AgPd7O12 in P2/m / r2SCAN / E_form: -0.48 eV/atom
Na2Mo2S3 (sodium molybdenum sulfide) in #2 / r2SCAN / bulk modulus B: 41 GPa
Li4TiSe4 in Pnma / derived from HSE06, and from the study of doping limits (r²SCAN+rVV10, against HSE06's band edges) / separation of the n-type and p-type Fermi-level pinning energies: 1.21 eV
EuMn2AsN in #63 / PBEsol / f-electron excitation energy to the unoccupied bands in the Hubbard-I approximation: 0.0 eV
Mn3CoAs4 (manganese cobalt arsenide) in #164 / r2SCAN / ρ_calc: 6.58 g/cm^3 / formation energy with respect to competing phases: 5 meV/atom / cohesive energy: 3.62 eV/atom / density of states at the Fermi level: 0.37 per eV per atom
Ba6Ga2TeO12 in #69 / r²SCAN+rVV10 / total magnetic moment per atom: 0.00 Bohr magnetons per atom
chalcopyrite BeSiAs2 / B3LYP / theoretical minimum direct band gap: 2.36 eV / ρ_calc: 3.98 g/cm^3
CoNi2Os2Pt4 in I4/mmm / r2SCAN / ρ_calc: 18.12 g/cm^3 / formation energy with respect to competing phases: 58 meV/atom / cohesive energy: 5.94 eV/atom / density of states at the Fermi level: 1.02 per eV per atom
K3TlSnS4 (potassium thallium tin sulfide) in #218 / HSE06 / theoretical energy gap: 3.22 eV
X1-La2SiO5 / r2SCAN / ρ_calc: 5.46 g/cm^3 / formation energy with respect to competing phases: -35 meV/atom / cohesive energy: 6.93 eV/atom
Ni3GaSi5 (nickel gallium silicide) in #44 / r2SCAN / theoretical energy gap: 0.00 eV
Ga2TeSe in #160, (10-17) face / r2SCAN (remark: may be polar) / surface energy γ: 0.40 J/m2
Zr3B4Bi2 in #187, (0001) face / r2SCAN / surface energy γ: 0.04 J/m2
Pd2Nb5Mo2N6 (palladium niobium molybdenum nitride) in #160, (0001) face / r2SCAN (remark: on (0001), with the saddle 0.15 eV below the gas) / activation barrier Ea for dissociative adsorption of H2(g) calculated with the r2SCAN functional: 0 eV
Be3CrO6 (beryllium chromium oxide) in #113 / r²SCAN+rVV10 / bulk modulus B: 74 GPa
Li2Pt3Cu2 in Ibam / r2SCAN / total magnetic moment per atom: 0.00 Bohr magnetons per atom
Cd3Te2Cl2 in #15 / r²SCAN+rVV10 / ρ_calc: 5.23 g/cm^3 / formation energy with respect to competing phases: 30 meV/atom / cohesive energy: 2.52 eV/atom
CsHf12N15 (cesium hafnium nitride) in #189 / r2SCAN / bulk modulus B: 94 GPa
ScFe4Si2 (scandium iron silicide) in #58 / r2SCAN / largest local moment: 2.43 μB / spontaneous magnetization: 0.00 T / abs(P(EF)): 0.00 % / energy by which FM order is favored over the best competing order: -6.5 meV per magnetic atom
Ag2OsO6 (silver osmium oxide) in #136 / PBEsol / total magnetic moment per atom: 0.00 Bohr magnetons per atom
YCu7O12 (yttrium copper oxide) in #204 / r2SCAN / bulk modulus B: 210 GPa
RbYSe2 (rubidium yttrium selenide) in #194, spin polarization neglected / r2SCAN / E_form: -2.03 eV/atom
C15b NdMgNi4, elements: metals / r2SCAN / lowest energy change on exchanging the positions of two dissimilar atoms: 0.89 eV
Mg13Ni4VO18 in C2 / r²SCAN+U / G-modulus: 127 GPa / Young's modulus (Y): 308 GPa
Th4Ge3 in I-43d, (321) surface / r2SCAN / surface energy γ: 1.34 J/m2
Ni2InRuO6 in R3 / r2SCAN / theoretical energy gap: 0.70 eV
GaTiV2N2 (gallium titanium vanadium nitride) in #194 / r2SCAN / G-modulus: 144 GPa / Young's modulus (Y): 345 GPa
LiScTe2 (lithium scandium telluride) in #156 / r2SCAN / ρ_calc: 4.46 g/cm^3 / formation energy with respect to competing phases: 37 meV/atom / cohesive energy: 3.89 eV/atom
CrICl in Cm / r²SCAN+U+rVV10 / ρ_calc: 4.18 g/cm^3 / formation energy with respect to competing phases: 44 meV/atom
GeMoO4 in P21212 / r²SCAN+U / largest local moment: 1.07 μB
YMg2TaO6 (yttrium magnesium tantalum oxide) in #7 / r2SCAN / mean atomic volume: 11.2 A^3/atom
TlGaO2 in R32 / r2SCAN / theoretical energy gap: 2.97 eV